{"compound": "CePtAl4Ge2", "space_group": "R-3m", "method": "r2SCAN", "average Bader volume of Ce [Å3]": 22.2, "average Bader volume of Pt [Å3]": 39.9, "average Bader volume of Al [Å3]": 8.0, "average Bader volume of Ge [Å3]": 33.8}
{"compound": "monoclinic intermetallic GdUIr2", "space_group": "P21/m", "method": "r2SCAN", "average Bader volume of Gd [Å3]": 17.3, "average Bader volume of U [Å3]": 19.2, "average Bader volume of Ir [Å3]": 24.6}
{"compound": "Mg2FeRuP2", "space_group": "Ibam", "method": "r2SCAN", "average Bader volume of Mg [Å3]": 6.0, "average Bader volume of Fe [Å3]": 12.0, "average Bader volume of Ru [Å3]": 17.5, "average Bader volume of P [Å3]": 23.8}
{"compound": "BaNi2Cu", "space_group": "R3m", "method": "r2SCAN", "average Bader volume of Ba [Å3]": 28.2, "average Bader volume of Ni [Å3]": 17.4, "average Bader volume of Cu [Å3]": 16.5}
{"compound": "tetragonal lanthanum rhodium tin phosphide LaRh5SnP2", "space_group": "P4/mmm", "method": "r2SCAN", "average Bader volume of La [Å3]": 22.0, "average Bader volume of Rh [Å3]": 19.3, "average Bader volume of Sn [Å3]": 16.8, "average Bader volume of P [Å3]": 15.0}
{"compound": "hexagonal manganese niobium sulfide MnNb4S8", "space_group": "P63/mmc", "method": "r2SCAN", "average Bader volume of Mn [Å3]": 10.9, "average Bader volume of Nb [Å3]": 13.0, "average Bader volume of S [Å3]": 22.6}
{"compound": "rhombohedral nickel copper phosphide NiCu2P", "space_group": "R3m", "method": "r2SCAN", "average Bader volume of Ni [Å3]": 11.0, "average Bader volume of Cu [Å3]": 11.3, "average Bader volume of P [Å3]": 14.6}
{"compound": "monoclinic intermetallic Zr2ZnAl2", "space_group": "C2/m", "method": "r2SCAN", "average Bader volume of Zr [Å3]": 17.1, "average Bader volume of Zn [Å3]": 22.6, "average Bader volume of Al [Å3]": 17.9}